Simulation summary

1. B6HfTa2 [P6/mmm, hexagonal]: r2SCAN net moment 0.0 μB per atom
2. LiNi2Rh [Cmmm, orthorhombic]: r2SCAN energy of formation 0.0 eV per atom
3. NaPtAlO4 [Imma]: r2SCAN+rVV10 energy of formation -1.9 eV per atom
4. SrSiO3 [Pm-3m]: r2SCAN density 5.55 g/cm³, energy above competing phases 278 meV/atom, cohesive energy 5.99 eV/atom [expt.: SrSiO3 (monoclinic, C2/c): density = 3.65 g/cm³]
5. Al8As7Bi [F-43m, cubic]: r2SCAN+rVV10 shear modulus 41 GPa, Young's modulus 104 GPa
6. GaMnZn2 [P4/mmm, tetragonal]: r2SCAN+DMFT at 600 K with a fixed double counting, paramagnetic paramagnet's gap by DMFT 0.0 eV, largest instantaneous local moment along one axis by DMFT 2.88 μB, lasting local moment by DMFT 2.47 μB
7. NSbSr3 [P6_3/mmc, hexagonal]: r2SCAN shear modulus 15 GPa, Young's modulus 39 GPa
8. MoO4W [Cmmm, orthorhombic]: r2SCAN+U shear modulus 100 GPa, Young's modulus 261 GPa
9. As3Ge2Hg2P [C2, monoclinic], (100)-oriented surface: r2SCAN surface energy 0.6 J/m²
10. BaGeSe3 [Cmce]: r2SCAN+rVV10 shear modulus 19 GPa, Young's modulus 47 GPa
11. CoRu3 [P6_3/mmc, hexagonal]: r2SCAN shear modulus 155 GPa, Young's modulus 395 GPa
12. (C4H6O4)(CH4ON2) [P-1, triclinic]: HSE06 calculated least direct gap 4.90 eV
13. MnO4V [Imma, orthorhombic]: G0W0 from HSE06 least direct gap within one spin by G0W0 from HSE06 3.17 eV, splitting of the conduction edge between the spins by G0W0 from HSE06 0.00 eV, band gap by G0W0 from HSE06 3.02 eV, splitting of the valence edge between the spins by G0W0 from HSE06 0.00 eV
14. MgVO2 [R-3m]: r2SCAN+U net moment 0.0 μB per atom
15. delafossite CuFeO2 [R-3m], transition: Néel: HSE06 fit to orders Curie-Weiss temperature by the fit to orders in HSE06 32 K
16. HgCdSeS [R3m], (11-20) surface: r2SCAN ionization potential 5.8 eV